Calculated properties

formula; symmetry; theory; result
Cs4Ga2H8ClF; I4/mmm; PBEsol+D3; atomic volume 21.9 Å^3/atom
NbPt8; I4/mmm; HSE06; theoretical E_gap 0.00 eV